Calculated properties

Q: What does PBEsol+SOC give for TaTi5 (P-62m, No. 189) (+1.2% uniaxial strain along [0001])?
A: The volume is 17.0 Å^3/atom.

Q: What does mBJ give for BiCa2CsO5 (Immm, No. 71)?
A: The electron band mass is 0.81 m₀.

Task: estimate the r2SCAN+rVV10 result for C11H12FIN4O3 (P1, No. 1).
Answer: calculated band gap 3.20 eV

Q: What does r2SCAN give for PtNiNb5Ti (Pmm2, No. 25)?
A: The mean density of states in a window of roughly ±0.2 eV centred on EF is 0.764 states/eV per atom.